| Formula | Space group | Functional | Result | experiment |
|---|---|---|---|---|
| Li6Pb2O7 | P-1 | r2SCAN | m*h (20° off [10−1]) 2.4 m0; m*h (14° off [111]) 5.4 m0; hole mass 15° off the (010) normal 17 m0 | - |
| orthorhombic SnS | Cmc2₁ | r2SCAN+rVV10 | hole effective mass along c 0.16 m0; hole effective mass along the a axis 0.63 m0; b-axis hole effective mass 0.67 m0 | SnS (orthorhombic, Pnma): hole mass 0.95 m_e (density-of-states), hole mass 0.2 m_e (single crystal, in the basal plane, infrared free-carrier reflection) |